Computed values

Ba2HfZrSi2O10 [P-1] by HSE (remark: doubtful: the cell and its end members may not have kept one structure) -> mixing enthalpy with respect to C2/c BaHfSiO5 and C2/c BaZrSiO5 -0.154 meV/atom